First-principles data

Crystal & Space group & Case & Theory & Remark & Result \\
\hline
amorphous Al$_2$O$_3$ surface with OH at an areal density of 7.2 nm⁻² & - & C atom (in a molecule with no bond to the surface; bonded to 3 C and Ru; one of 2 alike) of intact adsorbed tricarbonyl(2,3-dimethylbutadiene)ruthenium, areal coverage of 0.90 per square nanometer & HSE06 ΔSCF on r²SCAN+rVV10 geometries & not checked against measurements; one small patch, and a learned potential made the glass; the surface is metastable, as it has a lower form & core-level C 1s binding-energy shift (relative to C bonded to 3 C and Ru in gaseous Ru(dmbd)(CO)3) -0.45 eV \\
SiO2 on the polar faces of 4H-SiC & - & C atom (bonded to 1 C at 1.37 Å and 2 Si at 1.78 Å; bonded to the added C; 5.9 Å into the 4H-SiC from the interface at the Si face (0001) of 4H-SiC) at interstitial C (charge 0; spin moment 2 μB; 6.8 Å into the 4H-SiC from the interface at the Si face (0001) of 4H-SiC) in a stack & HSE06 ΔSCF & atoms' shifts narrowly missed their lab check; one small model of the interface; the mean of any spin-split line & C 1s binding energy minus its average over interior sites of the 4H-SiC without the defect -0.31 eV \\
amorphous SiO$_2$ surface with OH at an areal density of 4.1 nm⁻² & - & C atom (in a molecule with no bond to the surface; bonded to 3 H and Si; one of 3 alike) of intact adsorbed SiMe3(OH), areal coverage of 0.69 per square nanometer & r²SCAN ΔSCF on r²SCAN+rVV10 geometries & not checked against measurements; one small patch, and a learned potential made the glass; the surface is metastable, as it has a lower form & core-level C 1s binding-energy shift (relative to C bonded to 3 H and Si in gaseous SiMe3(OH)) -0.44 eV; initial-state part of the C 1s shift (relative to C bonded to 3 H and Si in gaseous SiMe3(OH)) 0.24 eV; final-state (screening) part of the C 1s shift (relative to C bonded to 3 H and Si in gaseous SiMe3(OH)) -0.68 eV \\
bare (001) surface of monoclinic HfO$_2$ & - & C atom (in C3H9Si; bonded to 3 H and Si; C-Si 1.88 Å) of reacted SiHMe3 (split into C3H9Si (on Hf and O) and H (on Hf)), areal coverage of 0.95 per square nanometer & r²SCAN ΔSCF on r²SCAN+rVV10 geometries & not checked against measurements; the surface is metastable, as it has a lower form; other products may be lower & core-level C 1s binding-energy shift (relative to C bonded to 3 H and Si in gaseous SiHMe3) 0.02 eV; initial-state part of the C 1s shift (relative to C bonded to 3 H and Si in gaseous SiHMe3) 1.48 eV; final-state (screening) part of the C 1s shift (relative to C bonded to 3 H and Si in gaseous SiHMe3) -1.46 eV \\
bare Cu(111) & - & C atom (in CH3; bonded to 3 H, and to 3 Cu of the surface) of the adsorbed product of the step Pt(MeCp)Me3 → Pt(MeCp)Me2* + Me*, coverage 1.14 per nm² & PBEsol ΔSCF on r²SCAN+rVV10 geometries & not checked against measurements; the product may have lower forms & core-level C 1s binding-energy shift (relative to C bonded to 3 H and C in gaseous Pt(MeCp)Me3, after adding the adsorbate-free surface's work function) -1.99 eV \\
pristine Ir(111) & - & C atom (in C7H9; bonded to 2 H and 2 C) of the adsorbed product of the step Ru(EtCp)2 → Ru(EtCp)* + EtCp*, areal coverage of 0.98 per square nanometer & RPBE ΔSCF on r²SCAN+rVV10 geometries & not checked against measurements; the product may have lower forms & core-level C 1s binding-energy shift (relative to C bonded to 2 H and 2 C in gaseous Ru(EtCp)2, after adding the adsorbate-free surface's work function) -0.35 eV \\
Ru(0001), with a full layer of H in fcc hollows & - & C atom (in CH4, which has no bond to the surface; bonded to 4 H) of reacted AlMe2(OiPr) (split into C4H10AlO (on Ru) and CH4 (with H from the slab, with no bond to the surface)), coverage 0.99 per nm² & r²SCAN ΔSCF on r²SCAN+rVV10 geometries & not checked against measurements; other products may be lower; the hole is probably overscreened in this small cell & C 1s core-level shift vs. C bonded to 3 H and Al in gaseous AlMe2(OiPr) (adsorbate-free surface work function added) -0.01 eV \\
Si(111)-2×2 with adatoms plus rest atoms, clean & - & C atom (in C3H9Si; bonded to 3 H and Si; one of 3 alike) of reacted SiMe3Cl (split into C3H9Si (on Si) and Cl (on Si)), areal coverage of 0.65 per square nanometer & PBEsol ΔSCF on r²SCAN+rVV10 geometries & not checked against measurements; the real surface's full reconstruction is left out; other products may be lower & C 1s core-electron binding energy shift (ΔCEBE) from the C site with 3 H and one Si as bonded neighbours in an isolated SiMe3Cl molecule -1.54 eV \\
pristine Pt(111) & - & C atom (in CH3; bonded to 3 H, and to Pt of the surface) of the adsorbed product of the step OMe* → O* + CH3* (earlier: OMe is adsorbed alone), areal coverage of 0.94 per square nanometer & RPBE ΔSCF on r²SCAN+rVV10 geometries & not checked against measurements; the program warned about the relaxation's electronic state; the product may have lower forms & core-level C 1s binding-energy shift (relative to C bonded to 3 H and O in gaseous MeOH, after adding the adsorbate-free surface's work function) -3.83 eV \\
4H-silicon carbide & P6$_3$mc & defect pair of an aluminum-for-silicon substitution and an oxygen-for-carbon substitution (Al$_{Si}$–O$_{C}$), 4H polytype, charge +1, on the Si site with 4 C at 1.88 to 1.89 Å and the C site with 4 Si at 1.88 to 1.90 Å, atom: C with 3 Si at 1.84 to 1.87 Å and 1 Al at 1.94 Å, 1.9 Å from the defect & PBEsol ΔSCF on r²SCAN geometries & such values missed their lab check & C 1s XPS chemical shift vs. the equivalent site in the defect-free crystal -0.16 eV; ΔE$_B$(C 1s) relative to the perfect-crystal C site average -0.19 eV \\
OH-terminated anatase TiO$_2$(001) (4.7 terminal OH nm⁻²) & - & C atom (in C9H21O3Ti; bonded to 3 H and C; one of 6 alike) of the adsorbed product of the step O-H* + Ti(OiPr)4 → O-Ti(OiPr)3* + iPrOH, areal coverage of 0.78 per square nanometer & HSE06 ΔSCF on r²SCAN+rVV10 geometries & not checked against measurements; the real surface's full reconstruction is left out; the product may have lower forms & core-level C 1s binding-energy shift (relative to C bonded to 3 H and C in gaseous Ti(OiPr)4) -0.39 eV \\